1. Ge11Si (P1), neutral Li interstitial, 36-atom cell: DFT-PBEsol calculated gap between filled and empty levels 0.000 eV
2. Sb2Te3 (R-3m): DFT (LDA) calculated gap between filled and empty levels 0.036 eV
3. CdAs2 (I4122), Si substituting for As, 1 in 16: DFT (LDA) calculated gap between filled and empty levels 0.000 eV
4. NaLaW₂O₈ (C2), neutral W vacancy (site 1 of 2), cell size N_atoms = 24: HSE06@PBE calculated gap between filled and empty levels 2.207 eV, net spin moment of the cell 2 μB, largest spin moment on one atom 0.308 μB